r2SCAN gives As on the Si site at the (103)[010] symmetric tilt grain boundary in C11b WSi2 (area per solute atom of 1.00 nm²) (remark: not checked against measurements) a segregation energy at the most stable site, relative to a substitutional site in bulk WSi2 (negative = favorable segregation) of -0.26 eV.

r2SCAN predicts that a Ga atom (neighbours O at 1.78, 1.93 and 2.11 Å; nearest metal Ga at 2.99 Å; 2.85 Å from the defect) with the most spin in its sphere at an O vacancy holding one H (charge 0; as H on metal; the missing O was bonded to 1 In and 2 Ga; nearest metals Ga at 1.7 Å, In at 2.2 Å, Ga at 2.9 Å, Ga at 3.2 Å and Ga at 3.6 Å) in amorphous phase of In-Ga-Zn-O with 1:4:1 cation stoichiometry (remark: a learned potential made the glass; it may ionize in a larger cell; this form is never the stable one in HSE06) has a s-like net spin within the atom's PAW radius of 0.155 electrons, a p component of the local spin magnetization in the PAW sphere of 0.081 electrons and a d-orbital spin population in the atom's PAW sphere of 0.011 electrons.

r2SCAN-D4/SMD//B3LYP-D4 with 12 explicit outer waters predicts that the aqueous equilibrium [Bi(C2H5NO2)(OH)(H2O)3]²⁺ + C2H4NO2⁻ ⇌ [Bi(C2H4NO2)2(H2O)4]⁺ (ligand, in any protonation state: glycinate) (remark: the same calculation in ωB97M-V/SMD missed its lab check; the method's mean absolute error on like measurements is 2.9 log units) has a log10 of the complex formation constant at 25 °C of 6.5.

rev-vdW-DF2 predicts that adsorbed CHOH on Ir(211) bearing 1.6 preadsorbed 1,1,1,5,5,5-hexafluoroacetylacetonate (hfac) groups per nm² (1.82 nm² cell, hfac: hexafluoroacetylacetonate) has a smallest bond length between C of the adsorbate and Ir of the surface of 2.09 Å, a carbon–hydrogen bond length in the adsorbate of 1.10 Å, a carbon–oxygen bond length in the adsorbate of 1.35 Å and an oxygen–hydrogen bond length in the adsorbate of 0.98 Å.

HSE06 gives B_Al-Y_Al in 2H-AlN (charge -1, spin 1/2, about Cs symmetry, nucleus: N with 1 B at 1.59 Å and 3 Al at 1.91 to 1.92 Å, 1.59 Å from the atom with the most spin, mean of 2 alike) an integrated p spin density inside the atomic PAW sphere of 0.013 electrons.

RPBE//rev-vdW-DF2 gives SiH3CH3(ads) → CH3(ads) + SiH3(ads) on NbSi2(10-12) (Si termination, Br precoverage 6.5 nm⁻²) (simulation cell of 1.53 nm² in the surface plane) (remark: the surface itself rearranges; the layer rearranges into a higher form than its reference, and a lower one may exist; the clean surface was searched harder than the layer; it binds differently on the clean surface) a difference in gas-referenced transition-state energy between the covered and clean surfaces (covered − clean) of 1.39 eV.

RPBE on rescaled PBEsol geometries gives the solute Co on the (0001) surface of Ru (P63/mmc) (unreconstructed, with the B step (close-packed, with a triangular microfacet), on the vicinal (01-19) surface with terraces 10.5 Å wide on average, between A and B steps in turn, one Co per 8.1 Å of step, relative to Co in place of a top-layer Ru atom in the terrace's middle) (remark: not checked against measurements) a site energy of the solute embedded in the step edge in place of one ruthenium atom of -0.12 eV, a substitutional site energy at a surface-layer Ru position at the step bottom of 0.21 eV, a relative energy of the step-bound adatom configuration (additional Ru atom taken at the bulk energy per atom) of 0.23 eV and an energy of the terrace adatom site, with the extra Ru atom at its bulk chemical potential of 0.82 eV.

r2SCAN gives an In atom (bonded to 5 O; 2.58 Å from the defect) at an O vacancy (charge +2; the missing O was bonded to 3 In; nearest metals In at 2.5 Å, In at 2.6 Å, In at 3.0 Å, Zn at 3.2 Å and Zn at 3.4 Å) in amorphous phase of In-Ga-Zn-O with 3:1:2 cation stoichiometry (remark: such values missed their lab check, which had only other elements; a learned potential made the glass) a C_Q (e²qQ/h) of ¹¹⁵In of -190 MHz and an asymmetry parameter of the nuclear quadrupole interaction of 0.51.